First-principles data

crystal, system, theory, remark, ⁶⁷Zn NQCC (C_Q) [MHz]
melt-quenched amorphous InGaZnO4 (quench rate 3 K/ps), "Zn atom (bonded to 4 O; 3.28 Å from the defect) at interstitial H (charge +1; as a hydroxyl; nearest metals Ga at 2.3 Å, Ga at 2.6 Å, In at 2.8 Å, In at 3.1 Å and In at 3.1 Å)", LAK on r²SCAN geometries, such values missed their lab check; a learned potential made the glass, 30.2